Q: What does binary-encounter-Bethe (BEB) theory on Hartree-Fock orbitals with an ωB97M-V threshold give for gaseous Ta(NtBu)(NEtMe)3 (name: (tert-butylimido)tris(ethylmethylamido)tantalum (TBTEMT)) (remark: not checked against measurements; Hartree-Fock's electronic state may differ from DFT's)?
A: The electron collisional ionisation rate coefficient in a Maxwellian plasma with kT_e = 2 eV is 1.4e-15 m³/s, the electron collisional ionisation rate coefficient in a Maxwellian plasma with kT_e = 3 eV is 9.6e-15 m³/s, the electron collisional ionisation rate coefficient in a Maxwellian plasma with kT_e = 5 eV is 6e-14 m³/s and the electron collisional ionisation rate coefficient in a Maxwellian plasma with kT_e = 10 eV is 3.2e-13 m³/s.

Task: estimate the binary-encounter-Bethe (BEB) theory on Hartree-Fock orbitals with an ωB97M-V threshold result for gaseous GeH3F (name: fluorogermane) (remark: not checked against measurements).
Answer: electron collisional ionisation rate coefficient in a Maxwellian plasma with kT_e = 2 eV 6.2e-17 m³/s, electron collisional ionisation rate coefficient in a Maxwellian plasma with kT_e = 3 eV 6.8e-16 m³/s, electron collisional ionisation rate coefficient in a Maxwellian plasma with kT_e = 5 eV 5.5e-15 m³/s and electron collisional ionisation rate coefficient in a Maxwellian plasma with kT_e = 10 eV 3.2e-14 m³/s

Task: estimate the binary-encounter-Bethe (BEB) theory on Hartree-Fock orbitals with an ωB97M-V threshold result for gaseous IrCp(C4H6) (name: (butadiene)(cyclopentadienyl)iridium) (remark: not checked against measurements; Hartree-Fock's electronic state may differ from DFT's).
Answer: electron collisional ionisation rate coefficient in a Maxwellian plasma with kT_e = 2 eV 1.3e-15 m³/s, electron collisional ionisation rate coefficient in a Maxwellian plasma with kT_e = 3 eV 8e-15 m³/s, electron collisional ionisation rate coefficient in a Maxwellian plasma with kT_e = 5 eV 4.3e-14 m³/s and electron collisional ionisation rate coefficient in a Maxwellian plasma with kT_e = 10 eV 2e-13 m³/s

Q: What does binary-encounter-Bethe (BEB) theory on Hartree-Fock orbitals with an ωB97M-V threshold give for gaseous C4H2 (name: butadiyne) (remark: not checked against measurements)?
A: The electron collisional ionisation rate coefficient in a Maxwellian plasma with kT_e = 2 eV is 2.5e-16 m³/s, the electron collisional ionisation rate coefficient in a Maxwellian plasma with kT_e = 3 eV is 2e-15 m³/s, the electron collisional ionisation rate coefficient in a Maxwellian plasma with kT_e = 5 eV is 1.2e-14 m³/s and the electron collisional ionisation rate coefficient in a Maxwellian plasma with kT_e = 10 eV is 5.8e-14 m³/s.

Task: estimate the binary-encounter-Bethe (BEB) theory on Hartree-Fock orbitals with an ωB97M-V threshold result for gaseous FeBr(CO)3 (name: bromotricarbonyliron) (remark: not checked against measurements; Hartree-Fock's electronic state may differ from DFT's; a ground state's spin is unsure).
Answer: electron collisional ionisation rate coefficient in a Maxwellian plasma with kT_e = 2 eV 3.4e-16 m³/s, electron collisional ionisation rate coefficient in a Maxwellian plasma with kT_e = 3 eV 2.5e-15 m³/s, electron collisional ionisation rate coefficient in a Maxwellian plasma with kT_e = 5 eV 1.6e-14 m³/s and electron collisional ionisation rate coefficient in a Maxwellian plasma with kT_e = 10 eV 8.5e-14 m³/s

Q: What does binary-encounter-Bethe (BEB) theory on Hartree-Fock orbitals with an ωB97M-V threshold give for gaseous TiCl3(OAc) (name: (acetato)trichlorotitanium) (remark: not checked against measurements; Hartree-Fock's electronic state may differ from DFT's)?
A: The electron collisional ionisation rate coefficient in a Maxwellian plasma with kT_e = 2 eV is 1.9e-16 m³/s, the electron collisional ionisation rate coefficient in a Maxwellian plasma with kT_e = 3 eV is 2.1e-15 m³/s, the electron collisional ionisation rate coefficient in a Maxwellian plasma with kT_e = 5 eV is 1.7e-14 m³/s and the electron collisional ionisation rate coefficient in a Maxwellian plasma with kT_e = 10 eV is 1.1e-13 m³/s.

Task: estimate the binary-encounter-Bethe (BEB) theory on Hartree-Fock orbitals with an ωB97M-V threshold result for gaseous GeHMe2Cl (name: chlorodimethylgermane) (remark: not checked against measurements).
Answer: electron collisional ionisation rate coefficient in a Maxwellian plasma with kT_e = 2 eV 2.2e-16 m³/s, electron collisional ionisation rate coefficient in a Maxwellian plasma with kT_e = 3 eV 2.1e-15 m³/s, electron collisional ionisation rate coefficient in a Maxwellian plasma with kT_e = 5 eV 1.5e-14 m³/s and electron collisional ionisation rate coefficient in a Maxwellian plasma with kT_e = 10 eV 8.6e-14 m³/s

Q: What does binary-encounter-Bethe (BEB) theory on Hartree-Fock orbitals with an ωB97M-V threshold give for gaseous Rh(OAc)2 (name: bis(acetato)rhodium) (remark: not checked against measurements; Hartree-Fock's electronic state may differ from DFT's)?
A: The electron collisional ionisation rate coefficient in a Maxwellian plasma with kT_e = 2 eV is 1.8e-16 m³/s, the electron collisional ionisation rate coefficient in a Maxwellian plasma with kT_e = 3 eV is 1.8e-15 m³/s, the electron collisional ionisation rate coefficient in a Maxwellian plasma with kT_e = 5 eV is 1.5e-14 m³/s and the electron collisional ionisation rate coefficient in a Maxwellian plasma with kT_e = 10 eV is 9.7e-14 m³/s.

Task: estimate the binary-encounter-Bethe (BEB) theory on Hartree-Fock orbitals with an ωB97M-V threshold result for gaseous FeF2(CO)4 (name: tetracarbonyldifluoroiron) (remark: not checked against measurements; Hartree-Fock's electronic state may differ from DFT's; a ground state's spin is unsure).
Answer: electron collisional ionisation rate coefficient in a Maxwellian plasma with kT_e = 2 eV 9.2e-17 m³/s, electron collisional ionisation rate coefficient in a Maxwellian plasma with kT_e = 3 eV 9.1e-16 m³/s, electron collisional ionisation rate coefficient in a Maxwellian plasma with kT_e = 5 eV 8.2e-15 m³/s and electron collisional ionisation rate coefficient in a Maxwellian plasma with kT_e = 10 eV 6.1e-14 m³/s

Q: What does binary-encounter-Bethe (BEB) theory on Hartree-Fock orbitals with an ωB97M-V threshold give for gaseous cyclohexanone (remark: not checked against measurements)?
A: The electron collisional ionisation rate coefficient in a Maxwellian plasma with kT_e = 2 eV is 2.3e-16 m³/s, the electron collisional ionisation rate coefficient in a Maxwellian plasma with kT_e = 3 eV is 2e-15 m³/s, the electron collisional ionisation rate coefficient in a Maxwellian plasma with kT_e = 5 eV is 1.5e-14 m³/s and the electron collisional ionisation rate coefficient in a Maxwellian plasma with kT_e = 10 eV is 8.9e-14 m³/s.

Task: estimate the binary-encounter-Bethe (BEB) theory on Hartree-Fock orbitals with an ωB97M-V threshold result for gaseous ClF2 (name: chlorine difluoride) (remark: not checked against measurements).
Answer: electron collisional ionisation rate coefficient in a Maxwellian plasma with kT_e = 2 eV 1.7e-17 m³/s, electron collisional ionisation rate coefficient in a Maxwellian plasma with kT_e = 3 eV 2.4e-16 m³/s, electron collisional ionisation rate coefficient in a Maxwellian plasma with kT_e = 5 eV 2.6e-15 m³/s and electron collisional ionisation rate coefficient in a Maxwellian plasma with kT_e = 10 eV 2e-14 m³/s

Q: What does binary-encounter-Bethe (BEB) theory on Hartree-Fock orbitals with an ωB97M-V threshold give for gaseous P(NH2) (name: amidophosphorus) (remark: not checked against measurements; a ground state's spin is unsure)?
A: The electron collisional ionisation rate coefficient in a Maxwellian plasma with kT_e = 2 eV is 4.7e-16 m³/s, the electron collisional ionisation rate coefficient in a Maxwellian plasma with kT_e = 3 eV is 2.6e-15 m³/s, the electron collisional ionisation rate coefficient in a Maxwellian plasma with kT_e = 5 eV is 1.3e-14 m³/s and the electron collisional ionisation rate coefficient in a Maxwellian plasma with kT_e = 10 eV is 5.4e-14 m³/s.

Q: What does binary-encounter-Bethe (BEB) theory on Hartree-Fock orbitals with an ωB97M-V threshold give for gaseous W(PF3)3 (name: tris(trifluorophosphine)tungsten) (remark: not checked against measurements; Hartree-Fock's electronic state may differ from DFT's)?
A: The electron collisional ionisation rate coefficient in a Maxwellian plasma with kT_e = 2 eV is 7.1e-16 m³/s, the electron collisional ionisation rate coefficient in a Maxwellian plasma with kT_e = 3 eV is 4.3e-15 m³/s, the electron collisional ionisation rate coefficient in a Maxwellian plasma with kT_e = 5 eV is 2.3e-14 m³/s and the electron collisional ionisation rate coefficient in a Maxwellian plasma with kT_e = 10 eV is 1.2e-13 m³/s.

Task: estimate the binary-encounter-Bethe (BEB) theory on Hartree-Fock orbitals with an ωB97M-V threshold result for gaseous LuBr3 (name: lutetium tribromide) (remark: not checked against measurements; Hartree-Fock's electronic state may differ from DFT's).
Answer: electron collisional ionisation rate coefficient in a Maxwellian plasma with kT_e = 2 eV 3.9e-16 m³/s, electron collisional ionisation rate coefficient in a Maxwellian plasma with kT_e = 3 eV 3.6e-15 m³/s, electron collisional ionisation rate coefficient in a Maxwellian plasma with kT_e = 5 eV 2.4e-14 m³/s and electron collisional ionisation rate coefficient in a Maxwellian plasma with kT_e = 10 eV 1.2e-13 m³/s

Q: What does binary-encounter-Bethe (BEB) theory on Hartree-Fock orbitals with an ωB97M-V threshold give for gaseous GeMe3(NEtMe) (name: (ethylmethylamino)trimethylgermane) (remark: not checked against measurements)?
A: The electron collisional ionisation rate coefficient in a Maxwellian plasma with kT_e = 2 eV is 6.9e-16 m³/s, the electron collisional ionisation rate coefficient in a Maxwellian plasma with kT_e = 3 eV is 4.7e-15 m³/s, the electron collisional ionisation rate coefficient in a Maxwellian plasma with kT_e = 5 eV is 2.9e-14 m³/s and the electron collisional ionisation rate coefficient in a Maxwellian plasma with kT_e = 10 eV is 1.5e-13 m³/s.

Q: What does binary-encounter-Bethe (BEB) theory on Hartree-Fock orbitals with an ωB97M-V threshold give for gaseous ZrBr2 (name: zirconium dibromide) (remark: not checked against measurements; its ionization threshold is unsure; Hartree-Fock's electronic state may differ from DFT's)?
A: The electron collisional ionisation rate coefficient in a Maxwellian plasma with kT_e = 2 eV is 7.8e-16 m³/s, the electron collisional ionisation rate coefficient in a Maxwellian plasma with kT_e = 3 eV is 4.9e-15 m³/s, the electron collisional ionisation rate coefficient in a Maxwellian plasma with kT_e = 5 eV is 2.6e-14 m³/s and the electron collisional ionisation rate coefficient in a Maxwellian plasma with kT_e = 10 eV is 1.1e-13 m³/s.

Q: What does binary-encounter-Bethe (BEB) theory on Hartree-Fock orbitals with an ωB97M-V threshold give for gaseous Mg(iPr)Cl (name: chloro(isopropyl)magnesium) (remark: not checked against measurements)?
A: The electron collisional ionisation rate coefficient in a Maxwellian plasma with kT_e = 2 eV is 4.5e-16 m³/s, the electron collisional ionisation rate coefficient in a Maxwellian plasma with kT_e = 3 eV is 3.4e-15 m³/s, the electron collisional ionisation rate coefficient in a Maxwellian plasma with kT_e = 5 eV is 2.1e-14 m³/s and the electron collisional ionisation rate coefficient in a Maxwellian plasma with kT_e = 10 eV is 1.1e-13 m³/s.

Q: What does binary-encounter-Bethe (BEB) theory on Hartree-Fock orbitals with an ωB97M-V threshold give for gaseous MeN=CH2 (name: N-methylmethanimine) (remark: not checked against measurements)?
A: The electron collisional ionisation rate coefficient in a Maxwellian plasma with kT_e = 2 eV is 1.5e-16 m³/s, the electron collisional ionisation rate coefficient in a Maxwellian plasma with kT_e = 3 eV is 1.3e-15 m³/s, the electron collisional ionisation rate coefficient in a Maxwellian plasma with kT_e = 5 eV is 8.5e-15 m³/s and the electron collisional ionisation rate coefficient in a Maxwellian plasma with kT_e = 10 eV is 4.6e-14 m³/s.

Task: estimate the binary-encounter-Bethe (BEB) theory on Hartree-Fock orbitals with an ωB97M-V threshold result for gaseous RhCl(OH) (name: chloro(hydroxo)rhodium) (remark: not checked against measurements; Hartree-Fock's electronic state may differ from DFT's).
Answer: electron collisional ionisation rate coefficient in a Maxwellian plasma with kT_e = 2 eV 2.2e-16 m³/s, electron collisional ionisation rate coefficient in a Maxwellian plasma with kT_e = 3 eV 1.9e-15 m³/s, electron collisional ionisation rate coefficient in a Maxwellian plasma with kT_e = 5 eV 1.2e-14 m³/s and electron collisional ionisation rate coefficient in a Maxwellian plasma with kT_e = 10 eV 6.5e-14 m³/s

Q: What does binary-encounter-Bethe (BEB) theory on Hartree-Fock orbitals with an ωB97M-V threshold give for gaseous PdS (name: palladium monosulfide) (remark: not checked against measurements; Hartree-Fock's electronic state may differ from DFT's)?
A: The electron collisional ionisation rate coefficient in a Maxwellian plasma with kT_e = 2 eV is 5.2e-16 m³/s, the electron collisional ionisation rate coefficient in a Maxwellian plasma with kT_e = 3 eV is 3.4e-15 m³/s, the electron collisional ionisation rate coefficient in a Maxwellian plasma with kT_e = 5 eV is 1.8e-14 m³/s and the electron collisional ionisation rate coefficient in a Maxwellian plasma with kT_e = 10 eV is 7.7e-14 m³/s.

Q: What does binary-encounter-Bethe (BEB) theory on Hartree-Fock orbitals with an ωB97M-V threshold give for gaseous [AlBr3]2 (name: aluminium tribromide dimer) (remark: not checked against measurements)?
A: The electron collisional ionisation rate coefficient in a Maxwellian plasma with kT_e = 2 eV is 6.1e-16 m³/s, the electron collisional ionisation rate coefficient in a Maxwellian plasma with kT_e = 3 eV is 5.7e-15 m³/s, the electron collisional ionisation rate coefficient in a Maxwellian plasma with kT_e = 5 eV is 4e-14 m³/s and the electron collisional ionisation rate coefficient in a Maxwellian plasma with kT_e = 10 eV is 2e-13 m³/s.

Q: What does binary-encounter-Bethe (BEB) theory on Hartree-Fock orbitals with an ωB97M-V threshold give for gaseous PBr2 (name: phosphorus dibromide) (remark: not checked against measurements)?
A: The electron collisional ionisation rate coefficient in a Maxwellian plasma with kT_e = 2 eV is 4.3e-16 m³/s, the electron collisional ionisation rate coefficient in a Maxwellian plasma with kT_e = 3 eV is 3.2e-15 m³/s, the electron collisional ionisation rate coefficient in a Maxwellian plasma with kT_e = 5 eV is 1.9e-14 m³/s and the electron collisional ionisation rate coefficient in a Maxwellian plasma with kT_e = 10 eV is 9.1e-14 m³/s.

Task: estimate the binary-encounter-Bethe (BEB) theory on Hartree-Fock orbitals with an ωB97M-V threshold result for gaseous SeO2 (name: selenium dioxide) (remark: not checked against measurements).
Answer: electron collisional ionisation rate coefficient in a Maxwellian plasma with kT_e = 2 eV 6e-17 m³/s, electron collisional ionisation rate coefficient in a Maxwellian plasma with kT_e = 3 eV 6.5e-16 m³/s, electron collisional ionisation rate coefficient in a Maxwellian plasma with kT_e = 5 eV 5.3e-15 m³/s and electron collisional ionisation rate coefficient in a Maxwellian plasma with kT_e = 10 eV 3.3e-14 m³/s

Task: estimate the binary-encounter-Bethe (BEB) theory on Hartree-Fock orbitals with an ωB97M-V threshold result for gaseous Me2SO (name: dimethyl sulfoxide) (remark: not checked against measurements).
Answer: electron collisional ionisation rate coefficient in a Maxwellian plasma with kT_e = 2 eV 2.4e-16 m³/s, electron collisional ionisation rate coefficient in a Maxwellian plasma with kT_e = 3 eV 1.8e-15 m³/s, electron collisional ionisation rate coefficient in a Maxwellian plasma with kT_e = 5 eV 1.2e-14 m³/s and electron collisional ionisation rate coefficient in a Maxwellian plasma with kT_e = 10 eV 6.3e-14 m³/s